AM05 run on 2H delafossite AuAlO2 (remark: doubtful: it includes the strain energy of another functional's geometry) finished: structural energy difference relative to the R-3m form = 0.21 meV per atom
MACE-MPA-0 (machine-learned potential) run on rock-salt TiS finished: structural energy difference relative to the R-3m form = 163.5 meV per atom
rigid-ion Morse (force field) run on MgO (space group F-43m) finished: structural energy difference relative to the R-3m form = 104.7 meV per atom
PBE run on MgS2 (space group P63/mmc) finished: structural energy difference relative to the R-3m form = 2.61 meV per atom